First-principles data

| Formula | Space group | Method | Theoretical band gap E<sub>g</sub> [eV] |
|---|---|---|---|
| WRu<sub>6</sub>Ti<sub>5</sub> | No. 65 | HSEsol | 0.00 |